Calculated properties

Within OFR2, Pb5Se6 in C2/m (remark: doubtful: it includes the strain energy of another functional's geometry) is found to have an energy of formation of -0.48 eV/atom.